Simulation summary

DFT (r2SCAN) run on SrCa2NAs [No. 123] finished: calculated minimum direct band gap = 0.652 eV